First-principles data

Calculations on HgF2 [Fm-3m] with hybrid DFT (HSE06) yield a calculated minimum direct band gap of 2.90 eV and a bandgap calculated with spin–orbit coupling (SOC) of 2.48 eV.

With DFT (r2SCAN), we obtain for CaV4CoInSi [P4/mbm] (remark: the magnetic order is undecided) a largest atom-resolved magnetic moment of 2.00 μ_B, a magnetization of 0.16 T and a spin polarization ratio at the Fermi energy (absolute value) of 13 %.

With DFT (r2SCAN), we obtain for the (11-1) surface of Ti2B2O7 [C2/m] an E_surf of 0.52 J m-2.

With r²SCAN+U, we obtain for KSr2Ni2O6 [P1] a volume of 12.9 A^3/atom.

Calculations on La2GaP3 [Pnma] (non-spin-polarized) with r²SCAN+rVV10 yield a heat of formation of -1.34 eV per atom.

Calculations on YRuGaSb3 [R3m] with r²SCAN+rVV10 yield a heat of formation of -0.33 eV per atom.

Calculations on Rb3NbTe4 [I-43m] with r²SCAN+rVV10 yield a volume of 41.6 A^3/atom.

With DFT (r2SCAN), we obtain for Ti2CrGe [F-43m] a volume of 15.2 A^3/atom.